{"formula": "La6Ge2AsTe3", "sg": "P-1, No. 2", "case": "V_{La}[0] (next to 1 As, 2 Ge and 3 Te), 36-atom host supercell", "xc": "r²SCAN", "density of states within about 0.4 eV of the Fermi energy [states/eV per atom]": 0.272}
{"formula": "Sr8PtBi5", "sg": "I-4, No. 82", "case": "Sr_{i}[0], 28-atom cell, chemical potentials of the pure elements", "xc": "HSE06", "remark": "doubtful: it includes the strain energy of another functional's geometry", "defect formation energy [eV]": -0.4}